First-principles data

DFT (PBEsol) predicts that MnS2 (Fd-3m) (uniaxially strained by +1.5% along [111], zero transverse strain) has a net magnetization of 0.95 μ_B/atom.

DFT (PBE) gives Ni2Au3Al3 (P4mm) a density of states within about 0.2 eV of the Fermi energy of 0.372 states/eV per atom.